Formula; System; Theory; Remark; Result
WO3 (−101) (monoclinic tungsten trioxide structure) covered by Pt (111); -; r²SCAN+rVV10 with HSE06 band edges; -; Schottky barrier to the conduction band 0.11 eV
HfC on a Ge (100) substrate; -; r²SCAN with HSE06 band edges; this method failed its lab check; "Schottky barrier to the conduction band 0.54 eV; Schottky barrier to the valence band 0.11 eV"
Gd3Si5 on a GaN (0001) substrate; -; r²SCAN with HSE06 band edges; "this method failed its lab check; 4f levels left out"; "Schottky barrier to the conduction band 0.67 eV; Schottky barrier to the valence band 2.48 eV"
Nb3Sn (110)/Ca2Ga2O5 (010) Schottky contact; -; r²SCAN+rVV10 with HSE06 band edges; this method failed a lab check: a barrier's change between two metals on one substrate; "Schottky barrier to the conduction band 1.10 eV; Schottky barrier to the valence band 2.91 eV"
Au2Pb on a Ge (110) substrate; -; r²SCAN with HSE06 band edges; this method failed its lab check; "Schottky barrier to the conduction band 0.67 eV; Schottky barrier to the valence band -0.02 eV"
Hf5Ge3 (0001)/CaF2 (111) Schottky contact; -; r²SCAN+rVV10 with HSE06 band edges; this method failed a lab check: a barrier's change between two metals on one substrate; "Schottky barrier to the conduction band 1.72 eV; Schottky barrier to the valence band 7.77 eV"
NiGa on a SiGe (110) substrate; -; r²SCAN with HSE06 band edges; this method failed its lab check; "Schottky barrier to the conduction band 0.66 eV; Schottky barrier to the valence band 0.37 eV"
Mo replacing Ti at the interface between C49-TiSi2(010) and Si(001); 1.69×10¹⁴ atoms/cm²; r2SCAN; "an idealized interface; this method failed its lab check"; "Schottky barrier height for electrons 0.39 eV; Schottky barrier height to p-type material, φ_Bp 0.39 eV"
Ti2Ga3 on a β-Ga2O3 (001) substrate; -; r²SCAN with HSE06 band edges; this method failed its lab check; "Schottky barrier to the conduction band 0.00 eV; Schottky barrier to the valence band 4.18 eV"
PdBi2/ML InSe; -; r²SCAN+rVV10 with HSE06 band edges; this method failed a lab check: a barrier's change between two contacts, against spectra; "Schottky barrier to the conduction band 0.099 eV; Schottky barrier to the valence band 2.313 eV"
ScSi on a Ga2AsSb (001) substrate; -; r²SCAN with HSE06 band edges; "this method failed a lab check: a barrier's change between two contacts on one III–V crystal; this method failed a lab check: a barrier's change between two nitrides or other such compounds on Si or Ge"; "Schottky barrier to the conduction band 0.07 eV; Schottky barrier to the valence band 0.34 eV"
WN (10-10)/LaVO4 (011) Schottky contact; -; r²SCAN+rVV10 with HSE06 band edges; this method failed a lab check: a barrier's change between two metals on one substrate; "Schottky barrier to the conduction band 1.48 eV; Schottky barrier to the valence band 3.64 eV"
Ta (110)/ML PtSe2; -; r²SCAN+rVV10 with HSE06 band edges; "the sheet didn't stay whole; this method failed a lab check: a barrier's change between two contacts, against spectra"; "Schottky barrier to the conduction band 2.024 eV; Schottky barrier to the valence band -0.283 eV"
CoPt (101)/hexagonal MoS2 (0001) Schottky contact; -; r²SCAN+rVV10 with HSE06 band edges; this method failed a lab check: a barrier's change between two metals on one substrate; "Schottky barrier to the conduction band 0.56 eV; Schottky barrier to the valence band 0.89 eV"
Im-3m Mo(110) on P-4m2 InGaSb2(100) [zincblende (110)]; -; r²SCAN+rVV10 with HSE06 band edges; this method failed a lab check: a barrier's change between two metals on one substrate; "Schottky barrier to the conduction band -0.23 eV; Schottky barrier to the valence band 0.34 eV"
YRh on GaN(10-10); -; r²SCAN with HSE06 band edges; this method failed its lab check; "Schottky barrier to the conduction band 0.44 eV; Schottky barrier to the valence band 2.71 eV"